Calculated properties

N-doped 2H-MoS2 (P63/mmc) with 1.56% of S sites substituted (5.8×10²⁰ cm⁻³), ordered uncharged dopants in a bulk layered crystal, r2SCAN+rVV10-optimized lattice of the undoped material, spin-orbit effects ignored; LAK on r2SCAN+rVV10 geometries (remark: not checked against measurements); spectral weight retained by the unfolded band at EF: 51 %; N character of the band at the Fermi surface: 9.7 %; contribution of the replaced host atom to the band at the Fermi surface before doping: 0.5 %
3C-SiC (F-43m) containing 3.0×10²¹ cm⁻³ of substitutional Be_Si (6.25% of the Si sublattice), periodic doping, neutral charge state, lattice vectors held at pristine r2SCAN values, -43m symmetry at the dopant, SOC off; TASK on r2SCAN geometries (remark: not checked against measurements; another form is close in energy, and other methods may prefer it; the band is ill-defined at some k-points); spectral weight retained by the unfolded band at EF: 65 %; Be character of the band at the Fermi surface: 4.0 %; contribution of the replaced host atom to the band at the Fermi surface before doping: 1.8 %